Calculated properties

Ba2ZnBi2(010)/SiO2(110) [I-42d] stack
functional: r²SCAN+rVV10
minimum atom–atom distance between film and substrate: 2.62 angstrom

FeNi(101)/Mg4Ta2O9(0001) stack
functional: r²SCAN+rVV10
minimum atom–atom distance between film and substrate: 2.39 angstrom
interface dipole potential step ΔV: 2.30 eV

TaC(100)/GaAs(110) stack
functional: r²SCAN+rVV10
minimum atom–atom distance between film and substrate: 2.73 angstrom
interface dipole potential step ΔV: -1.08 eV

Ni3S2(10-11)/B4C(010) stack
functional: r²SCAN+rVV10
minimum atom–atom distance between film and substrate: 1.86 angstrom

InGaP2(001) [zincblende (100)]/cubic C(100) stack
functional: r²SCAN+rVV10
minimum atom–atom distance between film and substrate: 1.90 angstrom

fcc Co(100)/BaSrTi2O6(110) [perovskite (100)] stack
functional: r²SCAN+rVV10
minimum atom–atom distance between film and substrate: 1.96 angstrom
interface dipole potential step ΔV: 0.07 eV

WN(10-10)/tetragonal GeO2(100) stack
functional: r²SCAN+rVV10
minimum atom–atom distance between film and substrate: 1.99 angstrom
interface dipole potential step ΔV: -0.72 eV

NiSi(001)/HfSiO4(110) stack
functional: r²SCAN+rVV10
minimum atom–atom distance between film and substrate: 1.71 angstrom
interface dipole potential step ΔV: 0.43 eV